tin vacancy in free-standing single-layer 1T-SnSe2 was studied in dielectric-dependent range-separated hybrid r²SCAN (remark: a charge is only barely stable; such values missed their lab check), where its double acceptor level (-/2-) above E_v equals 2.29 eV, its double acceptor level (-/2-) below E_c equals 0.08 eV and its CTL (-1/-2) w.r.t. vacuum equals -4.76 eV.
Within transition-state theory on optB88-vdW//r²SCAN+rVV10, the reaction O-H* + MoO2Br2 → O-MoOBr2(OH)* on OH-covered Cu2O(100) (5.6 bridging OH per nm²), a model for native Cu oxide (supercell area 1.43 nm², p_gas = 10 Pa) (remark: r2SCAN+rVV10 missed its lab check on sticking probabilities; an electron probably moves on adsorption; its electronic state is in doubt; with estimated vibrations) is found to have a base-10 logarithm of the unimolecular rate constant from the adsorbed state in s⁻¹ at 250 °C of 3.1.
Within r²SCAN+rVV10, an unsupported 8-cation-layer (011) slab cleaved from ferroelectric o-ZrO2 (Pca21) (ε_biaxial = +1.5%, 1 OH⁻(ads) on P+ and 1 H⁺(ads) on P− per cell of area 39 Å², polar axis ∥ [001]) (remark: not checked against measurements) is found to have a mean Bader charge of the cations in cation layer 1 from the face the polarization points toward of 2.63 e, a mean Bader charge of the cations in cation layer 2 from the face the polarization points toward of 2.66 e, a mean Bader charge of the cations in cation layer 3 from the face the polarization points toward of 2.67 e, a mean Bader charge of the cations in cation layer 4 from the face the polarization points toward of 2.67 e, a mean Bader charge of the cations in cation layer 5 from the face the polarization points toward of 2.68 e and a mean Bader charge of the cations in cation layer 6 from the face the polarization points toward of 2.67 e.
A freestanding nanowire (growth direction [0001], diameter 0.48 nm) of MoP in #187 (4 atoms per unit cell, composition Mo2P2) was studied in PBEsol on rescaled r²SCAN geometries (remark: partly reconstructed from the ideal cut), where its smearing-broadened DOS(E_F) for an in-gap Fermi level equals 0.0037 states/(eV atom).